the aqueous cleavage of the Si-N bond of Si(OH)3-NHSiH3 (a cluster model of silicon nitride) by acid hydrolysis with H3O⁺, 1 further explicit water, etchant at 1 mol/L, associative path by ωB97M-V/SMD//B3LYP-D4 (remark: this method missed its lab check; with so few waters the separated reactants lie too high, so the etchant seems too reactive) => Gibbs free energy of the reactant complex relative to the separated reactants at 25 °C 9.5 kJ mol⁻¹, Gibbs energy of activation Δ‡G for TS1 measured from the isolated reactants (formation of the Si-O bond, 25 °C) 15.3 kJ mol⁻¹, ΔG of the adduct intermediate with respect to the separate reactants at 25 °C 9.1 kJ mol⁻¹, Gibbs free energy of TS2 (Si–N bond cleavage with H transfer) relative to the separated reactants at 25 °C 23.8 kJ mol⁻¹, relative Gibbs energy of the post-reaction complex (25 °C, separated reactants as zero) -49.8 kJ mol⁻¹
aqueous cleavage of the Si-O bond of Si(CH3)2-O in the ring Si(CH3)2O(SiH2O)3 (a cluster model of a low-k organosilicate) by water (helped by H3PO4), 1 M etchant, +3 explicit H2O, direct reaction, no adduct formed by ωB97M-V/C-PCM//B3LYP-D4 (remark: this method missed its lab check) => Gibbs free energy of the reactant complex relative to the separated reactants at 25 °C 26.6 kJ mol⁻¹, Gibbs energy of activation Δ‡G at 25 °C referenced to the separated reactants (Si–O bond making and breaking, 2 hydrogen transfers) 112.3 kJ mol⁻¹, relative Gibbs energy of the post-reaction complex (25 °C, separated reactants as zero) 34.1 kJ mol⁻¹
aqueous-phase scission of the germanium–silicon bond in GeH2(SiH3)-SiH3 (a molecular model for SiGe) by the F⁻ ion, 1 M etchant, +4 explicit H2O, direct reaction, no adduct formed by LC-ωPBE-D3(BJ)/SMD//B3LYP-D4 (remark: this method missed its lab check) => Gibbs free energy of the reactant complex relative to the separated reactants at 25 °C 20.3 kJ mol⁻¹, Gibbs energy of the first transition state relative to the separated reactants (Ge-F forms, Ge-O forms and Ge-Si breaks, 25 °C) 183.6 kJ/mol, Gibbs free energy of the intermediate (bond cleaved, new group on the central atom) relative to the separated reactants at 25 °C 178.9 kJ mol⁻¹, Gibbs free energy of TS2 (Ge–F bond cleavage with H transfer) relative to the separated reactants at 25 °C 180.0 kJ mol⁻¹, relative Gibbs energy of the post-reaction complex (25 °C, separated reactants as zero) 42.3 kJ mol⁻¹
the aqueous cleavage of the Mo-O bond of MoO2(OH)-OMoO2OH (a cluster model of MoO3) by acid hydrolysis with H3O⁺, 1 further explicit water, etchant at 1 mol/L, hydrolysis by ωB97M-V/SMD//B3LYP-D4 (remark: this method missed its lab check; includes the metal's uptake of water; the metal may hold too few waters; with so few waters the separated reactants lie too high, so the etchant seems too reactive; forms with a further bridge, which can be much lower, were left out) => Gibbs free energy of the reactant complex relative to the separated reactants at 25 °C 10.3 kJ mol⁻¹, relative Gibbs energy of the post-reaction complex (25 °C, separated reactants as zero) 54.1 kJ mol⁻¹
aqueous cleavage of the Zn-O bond of Zn(OH)(H2O)2-OSn(OH)3 (a cluster model of an oxide of In, Ga, Zn or Sn, such as IGZO or ITO) by HF with H3O⁺, 3 extra explicit H2O, [preassociated etchant] = 1 M, via initial coordination of the entering group to the metal by ωB97M-V/SMD//B3LYP-D4 (remark: this method missed its lab check; includes the metal's uptake of water; the metal may hold too few waters; forms with a further bridge, which can be much lower, were left out) => Gibbs free energy of the reactant complex relative to the separated reactants at 25 °C -164.6 kJ mol⁻¹, Gibbs energy of activation Δ‡G for TS1 measured from the isolated reactants (formation of the Zn-F bond, 25 °C) -153.0 kJ mol⁻¹, relative free energy ΔG of IM1 at 25 °C (bond still intact, new ligand other than water at the metal centre, separated reactants taken as zero) -170.0 kJ mol⁻¹, Gibbs free energy of the second transition state (H transfer) relative to the separated reactants at 25 °C -124.7 kJ mol⁻¹, relative Gibbs energy ΔG of INT2 (bond uncleaved, incoming non-water group bound to the metal, 25 °C, separated reactants as zero) -143.3 kJ mol⁻¹, Gibbs energy ΔG of the Zn–O bond-breaking transition state TS3 at 25 °C referenced to infinitely separated reactants -135.9 kJ mol⁻¹
HBr-mediated splitting of the Al–O bond in the Al(OH)2(H2O)-OSi(OH)3 cluster model of aluminum silicate in aqueous media, 3 extra explicit H2O, [preassociated etchant] = 1 M, via initial coordination of the entering group to the metal by LC-ωPBE-D3(BJ)/SMD//B3LYP-D4 (remark: this method missed its lab check; includes the metal's uptake of water; the metal may hold too few waters; forms with a further bridge, which can be much lower, were left out) => Gibbs free energy of the reactant complex relative to the separated reactants at 25 °C -35.4 kJ mol⁻¹
the aqueous cleavage of the Si-O bond of SiF3-OAl(OH)2(H2O) (a cluster model of a silicate of Al) by H3PO4, 3 further explicit waters, etchant at 1 mol/L, associative path by LC-ωPBE-D3(BJ)/SMD//B3LYP-D4 (remark: this method missed its lab check; includes the metal's uptake of water; the metal may hold too few waters; forms with a further bridge, which can be much lower, were left out) => Gibbs free energy of the reactant complex relative to the separated reactants at 25 °C -23.3 kJ mol⁻¹, Gibbs free energy difference ΔG at 25 °C of transition state 1 (Si-O formation accompanied by H transfer) with respect to the sum of the isolated reactants 3.1 kJ mol⁻¹, ΔG of the first intermediate (adduct) vs. separated reactants at 25 °C -34.0 kJ mol⁻¹, ΔG‡ of TS2 (2 H transfers) measured from the separated reactants at 25 °C 2.6 kJ mol⁻¹, relative Gibbs energy of the adduct INT2 (25 °C, separated reactants as zero) -12.5 kJ mol⁻¹, TS3 free energy referenced to the free reactants (Si-O bond making, 25 °C) -6.5 kJ mol⁻¹
acid-assisted hydrolytic rupture of the Si–Cl bond in Si(SiH3)3–Cl (a cluster mimicking halogen-etched silicon) by the H3O⁺ ion in aqueous media, 1 M etchant, +6 explicit H2O, direct reaction, no adduct formed by LC-ωPBE-D3(BJ)/SMD//B3LYP-D4 (remark: this method missed its lab check; probably too high, as the hydronium must stay beside the bond) => Gibbs free energy of the reactant complex relative to the separated reactants at 25 °C 30.4 kJ mol⁻¹, Gibbs energy of activation Δ‡G at 25 °C referenced to the separated reactants (Si–O bond making, Si–Cl bond breaking, hydrogen transfer) 48.5 kJ mol⁻¹, relative Gibbs energy of the post-reaction complex (25 °C, separated reactants as zero) 32.6 kJ mol⁻¹
the aqueous cleavage of the Zr-O bond of Zr(OH)F2-OZr(OH)3 (a cluster model of ZrO2) by water, 3 further explicit waters, in pure water, hydrolysis by r2SCAN-D4/SMD//B3LYP-D4 (remark: this method missed its lab check; includes the metal's uptake of water; the metal may hold too few waters; forms with a further bridge, which can be much lower, were left out) => Gibbs free energy of the reactant complex relative to the separated reactants at 25 °C -97.2 kJ mol⁻¹, G(TS) − ΣG(isolated reactants) for Zr–O bond cleavage at 25 °C -51.2 kJ mol⁻¹, relative Gibbs energy of the post-reaction complex (25 °C, separated reactants as zero) -65.3 kJ mol⁻¹
aqueous cleavage of the Zn-O bond of Zn(OH)(H2O)2-OGa(OH)2(H2O) (a cluster model of an oxide of In, Ga, Zn or Sn, such as IGZO or ITO) by HF with H3O⁺, 3 extra explicit H2O, [preassociated etchant] = 1 M, via initial coordination of the entering group to the metal by PBE0-D3(BJ)/SMD//B3LYP-D4 (remark: this method missed its lab check; includes the metal's uptake of water; the metal may hold too few waters; forms with a further bridge, which can be much lower, were left out) => Gibbs free energy of the reactant complex relative to the separated reactants at 25 °C -74.8 kJ mol⁻¹
reaction of HCl with AlCl2(H2O)–NHAl(OH)2(H2O) (model compound for AlN) that cleaves the Al–N linkage in aqueous solution, 3 extra explicit H2O, [preassociated etchant] = 1 M, via initial coordination of the entering group to the metal by PBE0-D3(BJ)/SMD//B3LYP-D4 (remark: this method missed its lab check; a structure keeps a stray imaginary mode; includes the metal's uptake of water; the metal may hold too few waters; forms with a further bridge, which can be much lower, were left out) => Gibbs free energy of the reactant complex relative to the separated reactants at 25 °C -32.2 kJ mol⁻¹
aqueous Si-N acid hydrolysis of Si(NH2)2(OH)-NHSiH3 (SiN cluster model) with H3O⁺, plus 2 explicit H2O, etchant conc. 1 M, proceeding associatively by LC-ωPBE-D3(BJ)/SMD//B3LYP-D4 (remark: this method missed its lab check) => Gibbs free energy of the reactant complex relative to the separated reactants at 25 °C -29.6 kJ mol⁻¹, Gibbs energy of activation Δ‡G for TS1 measured from the isolated reactants (formation of the Si-O bond, 25 °C) -11.4 kJ mol⁻¹, ΔG of the first intermediate (adduct) vs. separated reactants at 25 °C -24.9 kJ mol⁻¹, ΔG‡ of TS2 (3 H transfers) measured from the separated reactants at 25 °C -15.2 kJ mol⁻¹, relative Gibbs energy of the adduct INT2 (25 °C, separated reactants as zero) -80.7 kJ mol⁻¹, ΔG(INT3, adduct) vs. separated reactants at 25 °C -43.4 kJ mol⁻¹
aqueous Al-O scission with HF2⁻ as the etching species (AlF2(H2O)-OAl(OH)2(H2O) cluster for Al2O3), pathway with the entering group first bound to the metal, at 1 M etchant with 3 more explicit waters by ωB97M-V/SMD//B3LYP-D4 (remark: this method missed its lab check; includes the metal's uptake of water; the metal may hold too few waters; forms with a further bridge, which can be much lower, were left out) => Gibbs free energy of the reactant complex relative to the separated reactants at 25 °C -37.8 kJ mol⁻¹, relative Gibbs free energy of TS1 (Al-F bond forming and 2 H transfers, 25 °C, separated reactants set to zero) -7.7 kJ mol⁻¹, relative Gibbs energy ΔG of INT2 (bond uncleaved, incoming non-water group bound to the metal, 25 °C, separated reactants as zero) -78.2 kJ mol⁻¹
the aqueous oxidation of the Si-H bond of SiH2(NH2)-H (a cluster model of hydrogen-rich nitride or polysilazane) by HO2⁻, 3 further explicit waters, etchant at 1 mol/L, multistep oxidation by PBE0-D3(BJ)/SMD//B3LYP-D4 (remark: this method missed its lab check) => Gibbs free energy of the reactant complex relative to the separated reactants at 25 °C 8.7 kJ mol⁻¹, ΔG of the first intermediate (adduct) vs. separated reactants at 25 °C 15.1 kJ mol⁻¹, Gibbs free energy of the second transition state (H transfer) relative to the separated reactants at 25 °C 16.0 kJ mol⁻¹, relative Gibbs energy of the adduct INT2 (25 °C, separated reactants as zero) -21.5 kJ mol⁻¹, TS3 free energy referenced to the free reactants (Si-O bond making, 25 °C) 30.5 kJ mol⁻¹, ΔG(INT3, adduct) vs. separated reactants at 25 °C -5.1 kJ mol⁻¹
the aqueous cleavage of the Ta-O bond of TaO(OH)2-OTaO(OH)2 (a cluster model of Ta2O5) by HF, 2 further explicit waters, etchant at 1 mol/L, a path on which the metal first binds the new group by PBE0-D3(BJ)/SMD//B3LYP-D4 (remark: this method missed its lab check; includes the metal's uptake of water; the metal may hold too few waters; forms with a further bridge, which can be much lower, were left out) => Gibbs free energy of the reactant complex relative to the separated reactants at 25 °C -27.7 kJ mol⁻¹, Gibbs free energy of the intermediate (bond intact, new non-water ligand on the metal) relative to the separated reactants at 25 °C -77.9 kJ mol⁻¹, relative Gibbs energy of the post-reaction complex (25 °C, separated reactants as zero) -40.8 kJ mol⁻¹
Si-H bond scission in Si(SiH3)F2-H by HF plus H3O⁺ in aqueous solution (model of silicon), 1 M pre-complexed etchant, +3 explicit H2O, associative route by LC-ωPBE-D3(BJ)/SMD//B3LYP-D4 (remark: this method missed its lab check) => Gibbs free energy of the reactant complex relative to the separated reactants at 25 °C 35.8 kJ mol⁻¹, ΔG of the adduct intermediate with respect to the separate reactants at 25 °C 42.7 kJ mol⁻¹, G(TS2) − G(separated reactants) for the Si–H bond-breaking and H-transfer step at 25 °C 73.4 kJ mol⁻¹, relative Gibbs energy of the post-reaction complex (25 °C, separated reactants as zero) -69.9 kJ mol⁻¹
cleavage by aqueous HF of the Si–N bond of SiF2-NH in cyclic SiF2NH(SiH2NH)3, a cluster model for silicon nitride, plus 3 explicit H2O, etchant conc. 1 M, proceeding associatively by ωB97M-V/C-PCM//B3LYP-D4 (remark: this method missed its lab check) => Gibbs free energy of the reactant complex relative to the separated reactants at 25 °C 34.0 kJ mol⁻¹, Gibbs free energy difference ΔG at 25 °C of transition state 1 (Si-F formation accompanied by H transfer) with respect to the sum of the isolated reactants 46.2 kJ mol⁻¹, ΔG of the first intermediate (adduct) vs. separated reactants at 25 °C 2.4 kJ mol⁻¹, Gibbs free energy of the second transition state (H transfer) relative to the separated reactants at 25 °C 20.5 kJ mol⁻¹, relative Gibbs energy of the adduct INT2 (25 °C, separated reactants as zero) -10.2 kJ mol⁻¹, TS3 free energy referenced to the free reactants (Si-O bond making, 25 °C) 14.9 kJ mol⁻¹
the aqueous oxidation of the Si-Si bond of Si(SiH3)F2-SiH3 (a cluster model of silicon) by H2O2, 2 further explicit waters, etchant at 1 mol/L, multistep oxidation by DLPNO-CCSD(T)/CBS//B3LYP-D4 plus ωB97M-V/SMD solvation (remark: this method missed its lab check) => Gibbs free energy of the reactant complex relative to the separated reactants at 25 °C 22.3 kJ mol⁻¹, ΔG of the adduct intermediate with respect to the separate reactants at 25 °C 55.1 kJ mol⁻¹, Gibbs free energy of TS2 (Si–O bond formation, Si–Si and O–O bond cleavage, 2 H transfers) relative to the separated reactants at 25 °C 79.4 kJ mol⁻¹, relative Gibbs energy of the post-reaction complex (25 °C, separated reactants as zero) -536.3 kJ mol⁻¹
the aqueous cleavage of the Al-O bond of Al(OH)2(H2O)-OSi(OH)3 (a cluster model of a silicate of Al) by two HF, 3 further explicit waters, etchant at 1 mol/L, its parts already together, a path on which the metal first binds the new group by ωB97M-V/C-PCM//B3LYP-D4 (remark: this method missed its lab check; includes the metal's uptake of water; the metal may hold too few waters; forms with a further bridge, which can be much lower, were left out) => Gibbs free energy of the reactant complex relative to the separated reactants at 25 °C -35.8 kJ mol⁻¹, relative free energy ΔG of IM1 at 25 °C (bond still intact, new ligand other than water at the metal centre, separated reactants taken as zero) -81.8 kJ mol⁻¹
aqueous-phase reaction of OH⁻ with SiF3-SiH2SiH3 (Si cluster model) that breaks the Si-Si bond, plus 3 explicit H2O, etchant conc. 1 M, proceeding associatively by LC-ωPBE-D3(BJ)/SMD//B3LYP-D4 (remark: this method missed its lab check) => Gibbs free energy of the reactant complex relative to the separated reactants at 25 °C 39.9 kJ mol⁻¹, ΔG of the first intermediate (adduct) vs. separated reactants at 25 °C 17.6 kJ mol⁻¹, relative Gibbs energy of the adduct INT2 (25 °C, separated reactants as zero) -68.8 kJ mol⁻¹, relative free energy of TS3 with respect to the isolated reactants (Si-Si bond scission, at 25 °C) 12.7 kJ mol⁻¹, relative Gibbs energy of IM3 at 25 °C (bond broken, new group bound to the center, separated reactants = 0) -3.3 kJ mol⁻¹, Gibbs free energy of the fourth transition state (2 H transfers) relative to the separated reactants at 25 °C 0.8 kJ mol⁻¹
the aqueous cleavage of the Zn-O bond of Zn(OH)(H2O)2-OGa(OH)2(H2O) (a cluster model of an oxide of In, Ga, Zn or Sn, such as IGZO or ITO) by H2O2 (keeping its O-O bond), 3 further explicit waters, etchant at 1 mol/L, a path on which the metal first binds the new group by ωB97M-V/SMD//B3LYP-D4 (remark: this method missed its lab check; includes the metal's uptake of water; the metal may hold too few waters; forms with a further bridge, which can be much lower, were left out) => Gibbs free energy of the reactant complex relative to the separated reactants at 25 °C -8.2 kJ mol⁻¹, relative Gibbs energy of the post-reaction complex (25 °C, separated reactants as zero) 6.6 kJ mol⁻¹
the aqueous cleavage of the Si-O bond of Si(NH2)(OH)2-OSiH3 (a cluster model of silicon oxynitride) by H3PO4 with H3O⁺, 3 further explicit waters, etchant at 1 mol/L, its parts already together, associative path by ωB97M-V/C-PCM//B3LYP-D4 (remark: this method missed its lab check) => Gibbs free energy of the reactant complex relative to the separated reactants at 25 °C -2.9 kJ mol⁻¹, Gibbs energy of activation Δ‡G for TS1 measured from the isolated reactants (formation of the Si-O bond, 25 °C) 17.4 kJ mol⁻¹, ΔG of the first intermediate (adduct) vs. separated reactants at 25 °C -0.1 kJ mol⁻¹, Gibbs free energy of TS2 (Si–O bond formation) relative to the separated reactants at 25 °C 32.5 kJ mol⁻¹, relative Gibbs energy of the adduct INT2 (25 °C, separated reactants as zero) 3.0 kJ mol⁻¹, ΔG(TS3, H transfer) vs. separated reactants at 25 °C 2.3 kJ mol⁻¹
aqueous-phase scission of the scandium–oxygen bond in ScF2(H2O)-OSc(OH)2(H2O) (a molecular model for Sc2O3) by the F⁻ ion, pathway with the entering group first bound to the metal, at 1 M etchant with 3 more explicit waters by ωB97M-V/C-PCM//B3LYP-D4 (remark: this method missed its lab check; includes the metal's uptake of water; the metal may hold too few waters; forms with a further bridge, which can be much lower, were left out) => Gibbs free energy of the reactant complex relative to the separated reactants at 25 °C -112.6 kJ mol⁻¹, relative free energy ΔG of IM1 at 25 °C (bond still intact, new ligand other than water at the metal centre, separated reactants taken as zero) -148.5 kJ mol⁻¹, ΔG‡ of TS2 (2 H transfers) measured from the separated reactants at 25 °C -94.9 kJ mol⁻¹, relative Gibbs energy ΔG of INT2 (bond uncleaved, incoming non-water group bound to the metal, 25 °C, separated reactants as zero) -96.9 kJ mol⁻¹, Gibbs energy ΔG of the Sc–O bond-breaking transition state TS3 at 25 °C referenced to infinitely separated reactants -94.5 kJ mol⁻¹
aqueous-phase Si–Si bond scission by water (aided by NH3) in the SiHF2-SiH3 cluster model of Si, plus 3 explicit H2O, etchant conc. 1 M, proceeding associatively by r2SCAN-D4/SMD//B3LYP-D4 (remark: this method missed its lab check) => Gibbs free energy of the reactant complex relative to the separated reactants at 25 °C 23.8 kJ mol⁻¹, relative Gibbs free energy of TS1 (Si-O bond forming and 2 H transfers, 25 °C, separated reactants set to zero) 15.9 kJ mol⁻¹, ΔG of the first intermediate (adduct) vs. separated reactants at 25 °C -25.7 kJ mol⁻¹, Gibbs energy change from the separated reactants to transition state 2 (Si–Si bond scission) at 25 °C 23.9 kJ mol⁻¹, ΔG(IM2) relative to isolated reactants (bond cleaved, new group on central atom, T = 25 °C) 8.5 kJ mol⁻¹, ΔG(TS3, 2 H transfers) vs. separated reactants at 25 °C 5.1 kJ mol⁻¹